DFT results

| formula | space group | system | theory | remark | isotropic part of the ¹¹⁵In hyperfine interaction [MHz] | ¹¹⁵In dipolar hyperfine coupling T (A∥ = A_iso + 2T) [MHz] |
|---|---|---|---|---|---|---|
| bixbyite In₂O₃ | Ia-3 | Ga substituting for In adjacent to Ga substituting for In, charge +1, spin 1/2, on the In site with 6 O at a mean 2.18 Å and the In site with 6 O at a mean 2.19 Å, about C1 symmetry, nucleus: In with 6 O at 2.09 to 2.32 Å, 4.85 Å from the atom with the most spin | PBEsol on HSE06 geometries | the isotropic part lacks core polarization | -40.4 | 1.56 |
| monoclinic HfO2 | P21/c | In on Hf's site next to Y on Hf's site, charge -1, spin 1/2, about C1 symmetry, nucleus: In with 7 O at 2.08 to 2.50 Å, part of the defect, 2.5 Å from the atom with the most spin | PBEsol on HSE06 geometries | this charge is never the stable one; the isotropic part lacks core polarization | -72.5 | 1.45 |
| wurtzite GaN | P63mc | In on Ga's site next to a vacancy of Ga, charge 0, spin 3/2, about Cs symmetry, nucleus: In with 4 N at 2.06 to 2.15 Å, part of the defect, 3.22 Å from the atom with the most spin | PBEsol on HSE06 geometries | the isotropic part lacks core polarization | -30.1 | 1.10 |
| zinc blende InP | - | In on the P site, charge +3, spin 1/2, about Cs symmetry, nucleus: In with 4 P at 2.54 to 2.58 Å, 6.51 Å from the atom with the most spin, mean of 2 alike | r2SCAN on HSE06 geometries | this charge is never the stable one; the isotropic part lacks core polarization; in a test radical the isotropic part was over 25% off the all-electron value | 20.4 | 2.68 |